Calculated properties

Crystal & Space group & Case & Method & Remark & Result \\
\hline
amorphous Ga-Zn mixed oxide with a molar Ga-to-Zn ratio of 1:1 & - & O atom (bonded to 1 Ga and 2 Zn; 3.57 Å from the defect) at an O vacancy holding one H (charge +1; as H on metal; the missing O was bonded to 1 Ga and 3 Zn; nearest metals Zn at 1.9 Å, Zn at 1.9 Å, Ga at 2.0 Å, Zn at 2.4 Å and Zn at 3.7 Å) & LAK on r2SCAN geometries & such values missed their lab check; a learned potential made the glass & C_Q(¹⁷O) 5.49 MHz \\
Cu & Fm-3m & solute Mg on the (111) surface, unreconstructed, with the B step (close-packed, with a triangular microfacet), on the vicinal (332) surface with terraces 11.7 Å wide, one Mg per 7.6 Å of step, with Mg attached to the step as an adatom & PBEsol & converged only to about 0.04 eV & change in work function (Φ − Φ$_{clean}$) -0.42 eV \\
hydroxylated monoclinic HfO$_2$($\bar{1}$11) with 2.3 singly coordinated and 2.3 bridging OH per nm², after OH-for-Cl exchange at 4.6 per nm² & - & one impact of a neutral 25 eV Ar atom, incident at 0° to the surface normal, trajectory 0.71 Å from Cl (height 1.5 Å above the top) and 0.86 Å from Hf (depth 0.8 Å below the top), 0 K slab & r2SCAN molecular dynamics & one trajectory, not a mean & energy of the most energetic Cl recoil in the target 12.10 eV \\
α-cristobalite SiO$_2$(101) surface with 4.9 single silanol groups per nm² & - & O atom (in H3O2Si; bonded to H and O; accepting an H bond from O, donating an H bond to O) of the adsorbed product of the step O-SiH3* + H2O2 → O-SiH2(OOH)* + H2 (earlier: SiH3(NiPr2) binds at O-H and loses NiPr2 as HNiPr2), at a coverage of 0.61/nm² & HSE06 ΔSCF on r2SCAN+rVV10 geometries & its lab check passed, but had no case like this; the product may have lower forms; less sure, as electrons probably drifted into a level that the hole pulls down & O 1s BE (vs. E$_{vac}$ of the adsorbate-free surface, one-point calibration to experiment) 539.60 eV; O 1s CLS relative to the substrate component 1.65 eV \\
aluminum nitride & - & Hf-N pair (Hf$_{\mathrm{Al}}$–N$_{\mathrm{i}}$), charge 0, Cs symmetry, local vibrational mode: the only one & r2SCAN & - & harmonic wavenumber shift Δν for ¹⁵N-for-¹⁴N substitution at the defect's nitrogen atom -16.8 cm^-1; harmonic mode shift Δν on ¹⁵N labelling of one ¹⁴N site 1.49 Å away from the defect N -16.0 cm^-1 \\
ferroelectric Pca2_1 ZrO$_2$(001) film sandwiched between Ti-terminated TiN(111) electrodes under short-circuit conditions & - & 8 cation planes thick, rock-salt TiN strained to fit the film, abrupt single-domain model, polarization counted from cubic fluorite, polarized from bottom to top, with one O moved from the film's outermost layer into the electrode at the bottom interface, one per 80 Å², neutral cell & spin-polarized r2SCAN+rVV10 on geometries relaxed without spin & the same calculation in r2SCAN+rVV10 missed its lab check; an electrode reconstructed; the defect may be spread over several sites & energy to transfer that O atom into the electrode 0.60 eV \\
single Ru atom adsorbed on a pseudomorphic Co bilayer on Rh(111) & - & - & PBEsol & the same calculation in r2SCAN+rVV10 missed its lab check on metal adatoms; it's partly embedded in the top layer; functionals disagree on its spin; the added element's arrangement is assumed & adsorption energy referenced to the isolated gas-phase atom (negative if bound) -6.096 eV \\
Cl:Si$_{0.5}$Ge$_{0.5}$(100)-(2×1) with both atoms of every dimer singly Cl-terminated & - & O atom (bonded to 2 Si of the surface; one of 2 alike) of reacted O2 (split into 2 × O (on Si)), at a coverage of 0.82/nm² & PBEsol ΔSCF on r2SCAN+rVV10 geometries & not checked against measurements; one random arrangement of the alloy; other products may be lower & O 1s binding energy shift relative to O bonded to 2 H in gas-phase H$_2$O -2.78 eV \\
B occupying a lattice site of Si with additional H near the interface between a film of HfO$_2$ and its Si(001) substrate & - & 3.1 Å beneath the top (001) surface of Si in contact with HfO$_2$, interface 1 & HISS & one site in one model; the passivant doesn't stay bonded at the defect; its depth differs with its charge; not checked against measurements & binding energy of H relative to a free H atom (positive if bound), charge state 0 before and after binding 2.80 eV; hydrogen binding energy referenced to the free atom for a Fermi level at the silicon valence band edge (positive when bound) 2.80 eV; binding energy E$_b$ with respect to a free H atom (E$_F$ at Si mid-gap, E$_b$ > 0 if bound) 2.25 eV; H detachment energy to a free atom (electron chemical potential at the Si conduction band bottom, positive if bound) 1.55 eV \\
the reaction N2H4* → 2 NH2* on Ru(0001) precovered with 5.9 CH3 per nm² & - & 1.02 nm² cell & optB88-vdW//rev-vdW-DF2 & the same calculation in rev-vdW-DF2 missed its lab check on clean surfaces' barriers & barrier height from the adsorbed reactant to the transition state 0.24 eV; reverse reaction barrier with respect to separately adsorbed products 2.01 eV; transition-state energy relative to that on the clean surface, both referenced to the gas phase 0.30 eV \\
surface-hydroxylated m-ZrO$_2$(001) (7.5 OH_br/nm²) & - & C atom (in C9H17N2Zr; bonded to 3 H and N; C-N 1.47 Å; one of 2 alike) of the adsorbed product of the step O-H* + ZrCp(NMe2)3 → O-Zr(C5H5)(NMe2)2* + HNMe2, at a coverage of 0.93/nm² & HSE06 ΔSCF on r2SCAN+rVV10 geometries & its lab check passed, but had no case like this; the product may have lower forms & C 1s BE (vs. E$_{vac}$ of the adsorbate-free surface, one-point calibration to experiment) 290.43 eV \\
the reaction AlH(CH3)2* → AlH(CH3)* + CH3* on Al/Co-terminated CoAl(110) precovered with 14.3 Al per nm² & - & 0.91 nm² cell & harmonic transition-state theory on optB88-vdW//rev-vdW-DF2 & the same calculation in rev-vdW-DF2 missed its lab check on clean surfaces' barriers & log10 of the reverse rate constant in s⁻¹ at 300 °C, per site at unit coverages 8.2; log10 γ at 300 °C, γ = reaction probability per gas-surface collision 0.0 \\